Relaxed structures from a DFT study of Ta on Si's site at the 90° Shockley partial in Si (Fd-3m)

They can include metastable forms and reference structures, such as a clean host or a free molecule. Learned potentials proposed many of the starting structures, and made any amorphous part.

The defect in the dipole's cell (Si575Ta, charge +1), relaxed in r2SCAN with forces of up to 0.21 eV/Å left:
576
Lattice="18.8602 -18.9094 0.0129 21.0645 18.9094 -0.0214 0 0 15.3992" pbc="T T T"
Si 19.631 -16.149 0.014
Si 21.821 -15.347 0.017
Si 15.054 -13.009 0.01
Si 21.733 -12.99 0.013
Si 17.279 -12.21 0.014
Si 23.92 -12.161 0.012
Si 10.545 -9.864 0.016
Si 17.258 -9.843 0.012
Si 23.899 -9.819 0.01
Si 19.486 -9.056 0.012
Si 19.523 -6.695 0.013
Si 26.133 -6.697 0.005
Si 8.26 -5.88 0.009
Si 15.073 -5.898 0.007
Si 21.753 -5.904 0.011
Si 28.347 -5.94 0.027
Si 15.175 -3.532 0.006
Si 21.864 -3.546 0.013
Si 3.676 -2.755 0.015
Si 17.451 -2.759 0.008
Si 24.101 -2.754 0.007
Si 17.752 -0.411 0.018
Si 1.07 0.397 0.019
Si 19.994 0.395 0.004
Si 20.263 2.746 0.012
Si 26.986 2.712 0.001
Si 33.977 2.683 0.004
Si 7.335 2.79 0.001
Si 13.744 2.89 0.018
Si 22.51 3.545 0.015
Si 36.195 3.532 -0.006
Si 15.955 3.598 0.009
Si 29.348 5.842 0.03
Si 16.017 5.933 0.008
Si 22.616 5.904 0.008
Si 31.598 6.641 0.003
Si 18.227 6.705 0.004
Si 24.858 6.685 0.015
Si 11.642 9.057 -0.012
Si 18.25 9.05 0.001
Si 24.891 9.051 0.005
Si 13.85 9.811 0.021
Si 20.456 9.847 -0.003
Si 27.125 9.836 0.013
Si 13.831 12.143 0.048
Si 20.422 12.203 -0.009
Si 27.102 12.21 -0.001
Si 22.629 12.996 -0.009
Si 22.532 15.354 -0.014
Si 28.396 -3.596 0.051
Si 30.578 -2.78 0.05
Si 3.338 -0.397 0.076
Si 7.626 0.428 0.071
Si 29.29 3.44 0.059
Si 13.353 0.608 0.266
Si 31.27 -0.604 0.835
Si 11.137 0.613 1.257
Si 33.449 -0.623 1.749
Si 11.723 -3.424 1.807
Si 10.576 2.864 1.761
Si 16.306 -16.148 1.93
Si 18.511 -15.348 1.937
Si 18.414 -12.99 1.935
Si 25.021 -12.959 1.923
Si 13.892 -12.257 1.936
Si 20.624 -12.2 1.935
Si 13.891 -9.863 1.929
Si 20.595 -9.843 1.934
Si 27.187 -9.819 1.907
Si 16.132 -9.064 1.939
Si 29.407 -9.1 1.925
Si 9.43 -9.037 1.943
Si 22.805 -9.044 1.936
Si 29.406 -6.779 1.934
Si 16.17 -6.688 1.942
Si 22.837 -6.693 1.936
Si 9.436 -6.632 1.929
Si 18.419 -5.91 1.94
Si 25.053 -5.912 1.93
Si 11.689 -5.823 1.869
Si 25.144 -3.559 1.937
Si 4.832 -3.531 1.944
Si 18.527 -3.546 1.944
Si 33.772 -2.924 1.927
Si 20.78 -2.754 1.937
Si 14.063 -2.703 1.911
Si 21.044 -0.402 1.935
Si 27.605 -0.428 1.941
Si 23.307 0.398 1.909
Si 37.665 0.399 1.872
Si 16.971 2.748 1.938
Si 23.61 2.747 1.937
Si 4.069 2.762 1.931
Si 32.722 3.38 1.928
Si 19.196 3.541 1.939
Si 25.896 3.507 1.945
Si 6.222 3.608 1.904
Si 12.711 3.724 1.923
Si 32.715 5.799 1.922
Si 19.299 5.896 1.93
Si 25.978 5.881 1.936
Si 12.734 6.032 1.93
Si 14.951 6.728 1.933
Si 21.521 6.696 1.932
Si 8.34 6.767 1.862
Si 28.263 9.04 1.938
Si 14.956 9.054 1.938
Si 21.556 9.056 1.925
Si 17.153 9.842 1.922
Si 23.779 9.849 1.927
Si 17.119 12.186 1.914
Si 23.755 12.214 1.92
Si 19.308 12.989 1.913
Si 25.978 13.013 1.923
Si 19.206 15.341 1.899
Si 21.39 16.146 1.905
Si 21.05 18.502 1.901
Si 31.586 -5.979 1.984
Si 31.566 -3.633 2.021
Si 27.359 -2.787 1.969
Si 7.056 -2.704 1.954
Si 14.536 -0.375 2.013
Si 4.47 0.416 1.996
Si 16.758 0.395 1.967
Si 30.378 2.639 2.03
Si 28.239 6.642 1.966
Si 6.784 -0.339 2.105
Si 29.8 0.329 2.377
Si 11.237 -0.342 3.466
Si 34.329 0.359 3.716
Si 9.464 3.68 3.695
Si 26.088 -9.073 3.84
Si 12.777 -9.029 3.846
Si 12.795 -6.63 3.825
Si 10.662 -2.649 3.755
Si 36.608 -0.416 3.79
Si 1.078 0.404 3.829
Si 26.523 0.371 3.836
Si 33.99 2.715 3.827
Si 13.686 2.778 3.829
Si 36.211 3.54 3.832
Si 9.447 6.005 3.764
Si 18.24 9.032 3.843
Si 24.907 9.068 3.85
Si 20.446 9.837 3.848
Si 20.415 12.193 3.838
Si 27.145 12.261 3.845
Si 22.619 12.989 3.84
Si 22.517 15.346 3.83
Si 18.116 16.142 3.829
Si 19.635 -16.145 3.863
Si 21.824 -15.344 3.867
Si 15.065 -13.005 3.856
Si 21.728 -12.993 3.861
Si 17.288 -12.211 3.86
Si 23.921 -12.197 3.857
Si 10.547 -9.866 3.862
Si 23.888 -9.853 3.857
Si 17.263 -9.847 3.859
Si 19.489 -9.06 3.859
Si 19.525 -6.701 3.86
Si 26.094 -6.745 3.853
Si 28.309 -6.044 3.854
Si 15.059 -5.871 3.865
Si 21.749 -5.906 3.86
Si 8.322 -5.799 3.863
Si 28.333 -3.736 3.868
Si 21.855 -3.551 3.861
Si 34.833 -3.636 3.875
Si 15.135 -3.494 3.873
Si 8.31 -3.384 3.853
Si 3.652 -2.761 3.857
Si 24.08 -2.759 3.859
Si 17.431 -2.746 3.872
Si 3.317 -0.403 3.86
Si 17.73 -0.397 3.933
Si 24.304 -0.405 3.855
Si 13.437 0.421 3.906
Si 20 0.395 3.894
Si 20.27 2.747 3.865
Si 26.984 2.704 3.894
Si 7.289 2.893 3.856
Si 15.905 3.542 3.858
Si 22.517 3.544 3.861
Si 29.354 5.83 3.913
Si 15.996 5.891 3.853
Si 22.625 5.907 3.855
Si 31.606 6.639 3.854
Si 18.209 6.681 3.852
Si 24.869 6.693 3.856
Si 11.641 6.766 3.851
Si 11.639 9.086 3.855
Si 13.853 9.819 3.857
Si 27.146 9.869 3.855
Si 13.839 12.148 3.873
Si 16.028 12.937 3.855
Si 30.466 -2.866 3.987
Si 29.318 3.43 3.975
Si 7.694 0.602 4.123
Si 29.891 -0.634 4.561
Si 9.901 0.604 5.123
Si 27.7 -0.617 5.585
Si 10.441 2.848 5.628
Si 11.714 -3.433 5.741
Si 33.449 -0.438 5.703
Si 37.716 0.402 5.711
Si 8.352 6.743 5.714
Si 21.11 18.511 5.745
Si 16.298 -16.151 5.784
Si 18.504 -15.354 5.79
Si 18.41 -12.996 5.789
Si 25.016 -12.947 5.796
Si 13.942 -12.201 5.782
Si 20.619 -12.208 5.789
Si 20.587 -9.852 5.788
Si 13.917 -9.826 5.77
Si 27.192 -9.833 5.76
Si 22.795 -9.062 5.782
Si 29.399 -9.073 5.791
Si 9.429 -9.042 5.788
Si 16.153 -9.046 5.782
Si 29.4 -6.751 5.797
Si 16.186 -6.679 5.781
Si 22.819 -6.716 5.786
Si 9.435 -6.64 5.785
Si 31.608 -6.019 5.815
Si 18.432 -5.905 5.785
Si 25.029 -5.947 5.78
Si 11.684 -5.83 5.764
Si 31.592 -3.698 5.84
Si 25.092 -3.612 5.787
Si 4.812 -3.543 5.776
Si 18.542 -3.547 5.787
Si 27.3 -2.902 5.775
Si 20.793 -2.751 5.79
Si 33.715 -2.805 5.765
Si 7.024 -2.705 5.769
Si 14.026 -2.697 5.822
Si 21.079 -0.403 5.81
Si 4.297 0.407 5.819
Si 23.319 0.405 5.804
Si 16.956 2.743 5.789
Si 4.068 2.772 5.782
Si 23.602 2.755 5.793
Si 19.189 3.535 5.785
Si 25.873 3.532 5.795
Si 32.861 3.517 5.784
Si 6.227 3.627 5.8
Si 12.656 3.578 5.755
Si 12.701 5.923 5.761
Si 19.294 5.895 5.779
Si 25.971 5.899 5.788
Si 32.785 5.89 5.773
Si 14.916 6.681 5.772
Si 21.519 6.69 5.779
Si 28.225 6.674 5.804
Si 14.942 9.019 5.771
Si 21.553 9.051 5.773
Si 28.257 9.06 5.784
Si 17.149 9.801 5.77
Si 23.776 9.841 5.773
Si 17.132 12.14 5.762
Si 23.747 12.206 5.765
Si 19.312 12.982 5.762
Si 25.967 13.004 5.765
Si 19.227 15.339 5.752
Si 21.41 16.147 5.759
Si 6.512 -0.372 5.882
Si 16.604 0.401 5.86
Si 30.639 2.689 5.875
Si 14.276 -0.337 5.953
Si 31.273 0.385 6.106
Si 9.808 -0.373 7.31
Si 10.409 -2.68 7.596
Si 26.797 0.337 7.602
Si 34.524 0.37 7.604
Si 9.46 3.671 7.588
Si 9.437 5.994 7.641
Si 19.629 -16.15 7.72
Si 21.819 -15.349 7.72
Si 15.069 -12.994 7.713
Si 21.731 -12.992 7.715
Si 17.291 -12.201 7.716
Si 23.918 -12.164 7.714
Si 10.551 -9.856 7.715
Si 17.263 -9.836 7.714
Si 23.896 -9.822 7.71
Si 19.49 -9.052 7.714
Si 12.788 -9.048 7.697
Si 26.105 -9.044 7.687
Si 12.819 -6.662 7.676
Si 19.526 -6.691 7.716
Si 26.129 -6.704 7.702
Si 8.259 -5.878 7.708
Si 15.077 -5.894 7.708
Si 21.755 -5.901 7.714
Si 28.343 -5.945 7.72
Si 28.392 -3.601 7.723
Si 34.833 -3.648 7.654
Si 8.184 -3.505 7.697
Si 15.178 -3.529 7.709
Si 21.865 -3.542 7.72
Si 3.676 -2.754 7.719
Si 17.455 -2.757 7.714
Si 24.101 -2.751 7.713
Si 17.762 -0.409 7.729
Si 24.475 -0.41 7.676
Si 36.728 -0.415 7.656
Si 1.065 0.397 7.741
Si 20.01 0.394 7.724
Si 20.264 2.746 7.714
Si 27.027 2.701 7.682
Si 34.015 2.706 7.709
Si 7.333 2.79 7.701
Si 13.743 2.89 7.717
Si 29.332 3.447 7.731
Si 22.51 3.544 7.716
Si 36.223 3.55 7.702
Si 15.953 3.6 7.707
Si 29.362 5.845 7.712
Si 16.015 5.935 7.703
Si 22.615 5.903 7.708
Si 11.642 6.734 7.682
Si 18.225 6.704 7.705
Si 24.856 6.685 7.71
Si 31.61 6.652 7.696
Si 18.249 9.049 7.702
Si 11.642 9.057 7.688
Si 24.889 9.053 7.703
Si 13.86 9.785 7.699
Si 20.455 9.848 7.697
Si 27.121 9.846 7.704
Si 13.852 12.107 7.705
Si 20.422 12.203 7.692
Si 27.099 12.218 7.694
Si 16.033 12.925 7.672
Si 22.629 12.998 7.693
Si 22.533 15.356 7.691
Si 18.119 16.13 7.671
Si 30.608 -2.883 7.793
Si 3.334 -0.397 7.787
Si 7.62 0.427 7.771
Si 13.351 0.608 7.966
Si 31.189 -0.641 8.229
Si 11.134 0.613 8.955
Si 33.337 -0.628 9.347
Si 11.723 -3.421 9.507
Si 10.575 2.863 9.46
Si 16.305 -16.154 9.646
Si 18.51 -15.349 9.646
Si 18.414 -12.992 9.64
Si 25.019 -12.961 9.624
Si 13.896 -12.251 9.636
Si 20.623 -12.2 9.639
Si 13.895 -9.858 9.63
Si 20.597 -9.843 9.636
Si 27.185 -9.824 9.608
Si 16.136 -9.061 9.641
Si 29.401 -9.102 9.627
Si 9.431 -9.032 9.639
Si 22.807 -9.042 9.637
Si 29.402 -6.781 9.631
Si 16.174 -6.684 9.644
Si 22.842 -6.691 9.638
Si 9.437 -6.629 9.628
Si 18.424 -5.906 9.643
Si 25.06 -5.908 9.63
Si 11.69 -5.82 9.569
Si 31.644 -3.804 9.648
Si 25.157 -3.555 9.637
Si 4.831 -3.531 9.647
Si 18.535 -3.542 9.649
Si 33.778 -2.916 9.592
Si 14.063 -2.701 9.611
Si 20.791 -2.749 9.645
Si 21.095 -0.4 9.647
Si 23.387 0.391 9.622
Si 37.658 0.392 9.635
Si 23.624 2.745 9.629
Si 4.068 2.761 9.634
Si 16.968 2.753 9.639
Si 32.739 3.395 9.625
Si 19.195 3.543 9.639
Si 25.906 3.501 9.621
Si 6.221 3.607 9.606
Si 12.71 3.725 9.622
Si 32.721 5.811 9.618
Si 19.297 5.897 9.631
Si 25.983 5.88 9.624
Si 12.733 6.032 9.63
Si 14.951 6.726 9.631
Si 21.52 6.698 9.631
Si 28.234 6.668 9.632
Si 8.338 6.763 9.563
Si 14.957 9.051 9.634
Si 21.554 9.057 9.626
Si 28.26 9.058 9.624
Si 17.154 9.839 9.625
Si 23.778 9.85 9.626
Si 17.119 12.183 9.62
Si 23.754 12.214 9.621
Si 19.308 12.986 9.616
Si 25.977 13.013 9.624
Si 19.207 15.337 9.607
Si 21.391 16.144 9.614
Si 21.047 18.499 9.638
Si 31.622 -6.104 9.661
Si 27.379 -2.786 9.654
Si 7.056 -2.704 9.656
Si 14.535 -0.374 9.713
Si 27.667 -0.437 9.65
Si 4.471 0.415 9.703
Si 16.755 0.399 9.668
Si 30.399 2.676 9.711
Si 6.785 -0.339 9.808
Si 29.896 0.351 9.843
Si 11.236 -0.342 11.164
Si 34.115 0.276 11.449
Si 9.465 3.679 11.395
Si 26.098 -9.06 11.541
Si 12.777 -9.027 11.546
Si 12.796 -6.627 11.525
Si 10.661 -2.648 11.455
Si 36.487 -0.434 11.507
Si 1.085 0.404 11.547
Si 33.945 2.662 11.535
Si 13.685 2.78 11.529
Si 36.178 3.509 11.539
Si 9.447 6.003 11.464
Si 31.603 6.646 11.547
Si 24.872 6.691 11.548
Si 18.238 9.033 11.547
Si 24.908 9.066 11.546
Si 20.444 9.837 11.55
Si 20.412 12.193 11.543
Si 27.146 12.258 11.545
Si 22.618 12.986 11.543
Si 22.515 15.341 11.537
Si 18.1 16.141 11.531
Si 19.638 -16.146 11.568
Si 21.826 -15.341 11.57
Si 15.046 -13.027 11.559
Si 21.731 -12.989 11.563
Si 17.274 -12.223 11.562
Si 23.925 -12.19 11.559
Si 10.549 -9.86 11.561
Si 17.259 -9.854 11.561
Si 23.896 -9.843 11.558
Si 19.487 -9.062 11.561
Si 19.531 -6.7 11.561
Si 26.112 -6.726 11.554
Si 28.328 -6.008 11.559
Si 15.059 -5.869 11.565
Si 21.759 -5.9 11.562
Si 8.323 -5.8 11.563
Si 28.364 -3.682 11.569
Si 34.81 -3.62 11.567
Si 15.135 -3.493 11.572
Si 21.877 -3.543 11.564
Si 8.311 -3.385 11.553
Si 30.592 -3.045 11.579
Si 3.651 -2.765 11.562
Si 17.43 -2.744 11.572
Si 24.112 -2.746 11.565
Si 3.322 -0.406 11.57
Si 17.734 -0.395 11.628
Si 24.418 -0.399 11.583
Si 13.434 0.423 11.604
Si 20.008 0.395 11.585
Si 26.689 0.375 11.608
Si 20.275 2.747 11.561
Si 26.983 2.729 11.583
Si 7.29 2.891 11.556
Si 15.903 3.548 11.56
Si 22.524 3.543 11.554
Si 29.269 3.514 11.603
Si 15.993 5.899 11.558
Si 22.627 5.906 11.551
Si 29.339 5.887 11.578
Si 18.208 6.683 11.553
Si 11.64 6.765 11.551
Si 11.638 9.085 11.556
Si 13.86 9.796 11.567
Si 27.147 9.867 11.553
Si 13.848 12.115 11.589
Si 16.02 12.946 11.554
Si 30.505 -0.75 11.84
Si 7.7 0.602 11.823
Si 9.905 0.605 12.824
Si 10.443 2.849 13.328
Si 11.713 -3.433 13.44
Si 27.92 -0.517 13.447
Si 33.006 -0.492 13.443
Si 37.664 0.387 13.393
Si 8.353 6.742 13.414
Si 21.079 18.505 13.439
Si 16.284 -16.163 13.482
Si 18.495 -15.359 13.489
Si 18.406 -12.999 13.489
Si 25.018 -12.947 13.496
Si 13.916 -12.226 13.481
Si 20.618 -12.205 13.488
Si 13.903 -9.842 13.469
Si 20.593 -9.847 13.487
Si 27.191 -9.835 13.46
Si 16.143 -9.058 13.482
Si 29.395 -9.076 13.491
Si 9.428 -9.043 13.488
Si 22.804 -9.048 13.482
Si 29.393 -6.755 13.502
Si 16.181 -6.687 13.479
Si 22.841 -6.696 13.486
Si 9.435 -6.642 13.485
Si 31.603 -6.047 13.53
Si 18.428 -5.91 13.483
Si 25.058 -5.912 13.481
Si 11.683 -5.83 13.463
Si 18.541 -3.551 13.483
Si 25.158 -3.565 13.485
Si 4.816 -3.548 13.477
Si 20.794 -2.752 13.485
Si 27.383 -2.815 13.499
Si 33.687 -2.793 13.462
Si 7.026 -2.707 13.469
Si 14.023 -2.697 13.52
Si 21.084 -0.403 13.497
Si 4.311 0.408 13.518
Si 23.328 0.404 13.487
Si 16.957 2.745 13.487
Si 4.073 2.772 13.481
Si 23.601 2.756 13.489
Si 30.503 2.753 13.495
Si 19.191 3.536 13.482
Si 25.868 3.54 13.493
Si 32.809 3.47 13.482
Si 6.231 3.628 13.5
Si 12.657 3.579 13.455
Si 12.702 5.923 13.462
Si 19.296 5.895 13.478
Si 25.967 5.904 13.486
Si 32.75 5.86 13.474
Si 14.916 6.686 13.483
Si 21.522 6.689 13.477
Si 28.222 6.673 13.506
Si 14.939 9.025 13.494
Si 21.555 9.049 13.472
Si 28.256 9.058 13.486
Si 17.145 9.807 13.472
Si 23.779 9.837 13.473
Si 17.122 12.149 13.464
Si 23.749 12.202 13.465
Si 19.304 12.984 13.465
Si 25.97 12.998 13.467
Si 19.208 15.34 13.456
Si 21.396 16.145 13.46
Si 31.597 -3.733 13.557
Si 6.522 -0.373 13.582
Si 14.272 -0.336 13.65
Si 16.598 0.403 13.551
Ta 30.431 0.277 14.032
Si 9.812 -0.374 15.011
Si 34.375 0.334 15.23
Si 10.411 -2.681 15.297
Si 36.633 -0.415 15.319
Si 26.714 0.355 15.34
Si 9.462 3.672 15.288
Si 9.439 5.995 15.341
Si 12.782 -9.055 15.397
Si 26.107 -9.038 15.385
Si 12.816 -6.668 15.374
Si 34.803 -3.636 15.361
Si 8.185 -3.507 15.397
Si 24.418 -0.409 15.386
Si 11.644 6.735 15.381
Si 16.019 12.936 15.373
Si 18.094 16.138 15.373
